| Formula | System | Functional | Remark | Morse-estimated fundamental ν01 [cm^-1] |
|---|---|---|---|---|
| SiO₂(101) (α-cristobalite, 4.9 single silanols/nm²) | band of the O-H stretch of hydrogen-bonded OH bonded to Hf and Si (one mode per cell) at the reacting site before the step O-HfI3* + H → O-HfI2* + HI (earlier: HfI4 binds at O-H and loses I as HI), 1.6 nm² cell | r2SCAN+rVV10 | such values missed their lab check in r2SCAN+rVV10; rough for a hydrogen-bonded group | 3273 |
| β-Si₃N₄(0001) with 6.0 NH₂/nm² and 6.0 NH/nm² | band of the antisymmetric N-H stretch of hydrogen-bonded NH2 bonded to Hf and Si (one mode per cell) at the reacting site after the step N-H* + HfCl4 → N-HfCl3* + HCl, 1.5 nm² cell | r2SCAN+rVV10 | such values missed their lab check in r2SCAN+rVV10; the product may have lower forms; rough for a hydrogen-bonded group | 3301 |